model 3 of the SiO₂/Si(001) interface, Si atom (bonded to 2 O at 1.63 to 1.64 Å and 2 Si at 2.28 to 2.33 Å; 1.8 Å from the defect's centre; 0.8 Å into the Si from the interface) at a regular Si-Si bond with added H (charge +1; 1.1 Å into the Si from the interface) in a stack by PBEsol ΔSCF on HSE06 geometries (remark: atoms' shifts narrowly missed their lab check; one small model of the interface; the named bond stays whole, and another breaks; the frozen core made Si's shifts 12% too large in test molecules) -> Si 2p chemical shift relative to the same atom in the absence of the defect 0.40 eV, initial-state Si 2p binding energy shift relative to the same atom in the defect-free structure 0.37 eV, final-state term of ΔE_B(Si 2p) relative to the same atom in the defect-free model 0.03 eV